First-principles data

NaCl-type BiU / HSE / density of states within about 0.4 eV of the Fermi level: 0.205 states/eV per atom / spin polarisation near the Fermi level: 71.52 % / largest spin moment on one atom: 2.828 μB [experiment: ordered moment 3 μB (for U, neutron diffraction)]
Al5NbTiW [P4/mmm], Fe atom occupying a W lattice site, 1-in-4 replacement / r2SCAN+rVV10 / density of states within about 0.4 eV of the Fermi level: 0.431 states/eV per atom / spin polarisation near the Fermi level: -1.44 % / net spin moment of the cell: 3.959 μB / largest spin moment on one atom: 3.025 μB
C4GeTi2W [Cm] / r²SCAN / density of states within about 0.4 eV of the Fermi level: 0.304 states/eV per atom
Al7Ba2Zn [P-4m2], Sr atom occupying a Ba lattice site, 1-in-8 replacement / SCAN+rVV10 / density of states within about 0.4 eV of the Fermi level: 0.283 states/eV per atom
La2Pt3Zn2 [P2_1/m], neutral La vacancy (12-fold site), 28-atom simulation cell / r²SCAN / density of states within about 0.4 eV of the Fermi level: 0.414 states/eV per atom
Ag3Pd [Pmmn], neutral Pd-on-Ag antisite defect (site 2 of 2), 32-atom simulation cell / HSE / density of states within about 0.4 eV of the Fermi level: 0.213 states/eV per atom
AuAg6In2 [C2/m] / r2SCAN+SOC / density of states within about 0.4 eV of the Fermi level: 0.270 states/eV per atom
GeNbTi [P-62m], neutral Nb vacancy, 27-atom simulation cell / SCAN / density of states within about 0.4 eV of the Fermi level: 0.583 states/eV per atom
MgTiPt6 [P4/mmm], neutral Ti vacancy, 32-atom cell / HISS / density of states within about 0.4 eV of the Fermi level: 0.550 states/eV per atom
2H-S2Ta, I atom occupying a S lattice site, 1-in-16 replacement / M11-L (remark: doubtful: the cells may differ in a second way, such as a distortion that only some of them made, so their differences needn't come from the stated change) / density of states within about 0.4 eV of the Fermi level: 0.504 states/eV per atom
GeNi3Si2 [P2_1/m] / r2SCAN+rVV10 / density of states within about 0.4 eV of the Fermi level: 0.292 states/eV per atom
La2ZnO2 [I4/mmm] / GGA-PBEsol / density of states within about 0.4 eV of the Fermi level: 0.572 states/eV per atom
Mg4MnN8Ta3 [R-3m], C atom occupying a N lattice site (next to 3 Mg and 3 Ta), 1-in-16 replacement / GGA-PBEsol / density of states within about 0.4 eV of the Fermi level: 0.311 states/eV per atom / spin polarisation near the Fermi level: -32.36 % / net spin moment of the cell: 3.119 μB / largest spin moment on one atom: 1.633 μB
La2AuSi2 [C2/m] / r2SCAN-L / density of states within about 0.4 eV of the Fermi level: 0.671 states/eV per atom
Au7Zn2Ga2 [Imm2] / HSE / density of states within about 0.4 eV of the Fermi level: 0.239 states/eV per atom
AlHf3N [Cmcm], Cd atom occupying an Al lattice site, 1-in-6 replacement / vdW-DF3-opt2 / density of states within about 0.4 eV of the Fermi level: 0.539 states/eV per atom